DFT results

| crystal | symmetry | method | cell volume per atom [Å^3/atom] |
|---|---|---|---|
| cubic Tl$_{2}$RbAsF$_{6}$ | #225 | MS-PBEl | 21.4 |